Simulation summary

ReSTe, atomically thin sheet
functional: r2SCAN
remark: doubtful
workfunction: 3.81 eV

Ge2STe in Cm
functional: PBE
calculated minimum direct energy gap: 0.615 eV